DFT results

| Crystal | Space group | Case | Functional | Remark | Result |
|---|---|---|---|---|---|
| VRuFePt | #47 | - | AM05 | doubtful | DOS near E$_F$ (about ±0.2 eV) 0.895 states/eV per atom; average band velocity magnitude at E$_F$ 3.328 10⁵ m/s; DOS spin polarization near E$_F$ -12.43 %; largest atomic spin magnetic moment 2.391 Bohr magnetons |
| Cr$_2$Ir | #227 | (001)-plane biaxial strain: +1%, cell clamped out of plane | r2SCAN meta-GGA | - | average nearest-neighbor distance 2.489 angstrom; minimum distance from Ir to its nearest neighbors 2.754 angstrom; d$_{max}$ from Ir to its first coordination shell 2.891 angstrom |